Simulation summary

the reaction Ru(CH2CHCHCH2)(PhEt)* → Ru(CH2CHCHCH2)* + PhEt* on Ru(10-15), PhEt: ethylbenzene
functional: harmonic transition-state theory on rev-vdW-DF2
remark: this method missed its lab check on barriers; the path may rise further; only an estimate, as no saddle converged
lg(k_fwd/s⁻¹) at 200 °C: 11.3
lg(k_fwd/s⁻¹) at 300 °C: 11.5
lg(k_fwd/s⁻¹) at 400 °C: 11.6
log10 of the reverse rate constant in s⁻¹ at 300 °C, per site at unit coverages: -1.9
log10 of the fraction of gas-phase collisions with the surface that lead to reaction at 300 °C: 0.0

bond scission of adsorbed MoF3 that gives MoF2* and F* on molybdenum (321)
functional: harmonic transition-state theory on RPBE//rev-vdW-DF2
lg(k_fwd/s⁻¹) at 200 °C: 13.0
lg(k_fwd/s⁻¹) at 300 °C: 13.1
lg(k_fwd/s⁻¹) at 400 °C: 13.1
log10 of the reverse rate constant in s⁻¹ at 300 °C, per site at unit coverages: 6.3